Compound & Space group & System & Method & Remark & Result \\
\hline
CoTeBr & C2/m, monoclinic & isolated sheet, 1L & r²SCAN & - & EA 4.35 eV \\
PdMnS$_{2}$ (11$\bar{2}$0) surface & R$\bar{3}$m, rhombohedral & thickness t = 6.2 Å & r²SCAN & - & electronic density of states near the Fermi level (within about 0.2 eV) 0.419 states/eV per atom; spin polarization near the Fermi level 30.27 %; largest single-site spin moment (m$_{max}$) 3.831 μ_B \\
PtRh (110) surface & I4$_{1}$/amd, tetragonal & thickness t = 9.5 Å & rev-vdW-DF2 & - & electronic density of states near the Fermi level (within about 0.2 eV) 1.731 states/eV per atom \\
YbPd2Si & Pnma & (010) surface, 6.9 Å film & optPBE-vdW & doubtful: it includes the strain energy of another functional's geometry & γ$_{surf}$ 1.47 J/m² \\